Calculated properties

Compound; Symmetry; System; Method; Remark; Result
zircon-type HfSiO4; -; Mn_Hf, charge +2, spin 5/2, about Cs symmetry, nucleus: Mn with 6 O at 1.85 to 2.07 Å, part of the defect and with the most spin; DD-PBE0 on HSE06 geometries; -; spin-up minus spin-down electron count in the atom's Voronoi cell 3.044 electrons
4H-SiC; P6_3mc, hexagonal; Mo_i, 4H polytype, charge +1, spin 1/2, about C3v symmetry, nucleus: Mo with 6 Si at 2.19 to 2.57 Å and 6 C at 2.19 to 2.31 Å, part of the defect and with the most spin; HSE06; -; "spin-up minus spin-down electron count in the atom's Voronoi cell 0.603 electrons; s contribution to the site's PAW-sphere spin magnetisation 0.002 electrons; p-orbital spin population in the atom's PAW sphere 0.001 electrons; Nd↑ − Nd↓ in the atom's PAW sphere 0.517 electrons"
HfZrO4; Pc, monoclinic; Mg_Hf-Ta_Hf complex, polar orthorhombic phase, Hf and Zr in alternate (001) planes, charge -2, spin 1/2, about C1 symmetry, nucleus: Ta with 7 O at 2.01 to 2.31 Å, part of the defect and with the most spin; PBEsol on HSE06 geometries; -; spin-up minus spin-down electron count in the atom's Voronoi cell 0.536 electrons
monoclinic HfO2; P2_1/c, monoclinic; Sr_Hf-W_Hf complex, charge -1, spin 1/2, about C1 symmetry, nucleus: Hf with 7 O at 2.06 to 2.26 Å, 3.45 Å from the atom with the most spin; r2SCAN on HSE06 geometries; -; spin-up minus spin-down electron count in the atom's Voronoi cell 0.004 electrons
diamond cubic Si; Fd-3m, cubic; Au_Si-Ge_Si complex, charge +1, spin 1, about Cs symmetry, nucleus: Si with 4 Si at 2.35 to 2.36 Å, 5.94 Å from the atom with the most spin, mean of 4 alike; r2SCAN on HSE06 geometries; the ground state is unsure; spin-up minus spin-down electron count in the atom's Voronoi cell 0.033 electrons
cubic Y2O3; Ia-3; Ge on Y's site next to interstitial O, charge +2, spin 1/2, on the Y site with 6 O at a mean 2.28 Å, about C1 symmetry, nucleus: Y with 6 O at 2.21 to 2.41 Å, 2.33 Å from the atom with the most spin; PBEsol on HSE06 geometries; -; spin-up minus spin-down electron count in the atom's Voronoi cell -0.006 electrons
hexagonal GaN; -; Au_Ga, charge +1, spin 3/2, about C3v symmetry, nucleus: Au with 4 N at 2.12 Å, part of the defect and with the most spin; r2SCAN on HSE06 geometries; -; spin-up minus spin-down electron count in the atom's Voronoi cell 0.793 electrons
diamond-cubic Ge; Fd-3m; In on Ge's site next to S on Ge's site, at the measured lattice, charge 0, spin 1/2, about C3v symmetry, nucleus: Ge with 3 Ge at 2.45 Å and 1 S at 2.47 Å, with the most spin, mean of 3 alike; DD-PBE0 on HSE06 geometries; "the cell is far too small for this state; sensitive to the k-mesh"; spin-up minus spin-down electron count in the atom's Voronoi cell 0.098 electrons
wurtzite AlN; -; B_Al-Zr_Al complex, charge 0, spin 1/2, about C1 symmetry, nucleus: Zr with 5 N at 2.08 to 2.77 Å, part of the defect and with the most spin; DD-PBE0 on HSE06 geometries; -; spin-up minus spin-down electron count in the atom's Voronoi cell 0.566 electrons
α-Al2O3; -; Y_Al-Y_Al complex, charge +1, spin 1/2, about C1 symmetry, nucleus: Y with 8 O at 2.07 to 3.00 Å, part of the defect, 4.12 Å from the atom with the most spin; r2SCAN on HSE06 geometries; -; spin-up minus spin-down electron count in the atom's Voronoi cell 0.011 electrons
tetragonal ZrSiO4; I4_1/amd, tetragonal; La_Zr, charge 0, spin 1/2, about C1 symmetry, nucleus: O with 1 Si at 1.66 Å and 2 Zr at 2.21 to 2.30 Å, 2.27 Å from the atom with the most spin; r2SCAN on HSE06 geometries; the defect's images may have set the spin's place; spin-up minus spin-down electron count in the atom's Voronoi cell 0.326 electrons
zincblende GaP; F-43m, cubic; Cr_Ga, charge 0, spin 3/2, about C3v symmetry, nucleus: Cr with 4 P at 2.36 to 2.38 Å, part of the defect and with the most spin; r2SCAN on HSE06 geometries; -; spin-up minus spin-down electron count in the atom's Voronoi cell 3.149 electrons
monoclinic ZrO2; -; Pb_Zr, charge +1, spin 1/2, about C1 symmetry, nucleus: Pb with 7 O at 2.09 to 2.49 Å, part of the defect, 2.49 Å from the atom with the most spin; r2SCAN on HSE06 geometries; -; spin-up minus spin-down electron count in the atom's Voronoi cell 0.000 electrons
anatase TiO2; I41/amd; Co on Ti's site, charge -1, spin 2, about Cs symmetry, nucleus: Ti with 6 O at 1.92 to 1.99 Å, 3.7 Å from the atom with the most spin; HSE06; -; "spin-up minus spin-down electron count in the atom's Voronoi cell 0.020 electrons; s contribution to the site's PAW-sphere spin magnetisation 0.001 electrons; p-orbital spin population in the atom's PAW sphere 0.003 electrons; Nd↑ − Nd↓ in the atom's PAW sphere 0.019 electrons"
rutile SnO2; P42/mnm; Cr on Sn's site, charge 0, spin 1, about D2h symmetry, nucleus: Cr with 6 O at 1.93 to 1.96 Å, part of the defect and with the most spin; DD-PBE0 on HSE06 geometries; -; spin-up minus spin-down electron count in the atom's Voronoi cell 2.042 electrons